Calculated properties

crystal; space group; system; method; result
Na2HgSe2; I4/mmm; (110) surface, 9.0 Å film; SCAN; electron affinity 3.6 eV
tetragonal CaLaPd5As2; #123; Pd_i⁰ defect, 36-atom supercell; HSE06; near-Fermi-level density of states (DOS, window half-width ≈ 0.4 eV) 0.270 states/eV per atom
tetragonal Ag3Cu4; #139; (1 0 0)-oriented surface, 7.1 Å thick film; HSE12s; computed Eg 0.0 eV
Ga3N2P; P3m1; (11-20) surface, 5.1 Å film; PBEsol; ionization energy 5.2 eV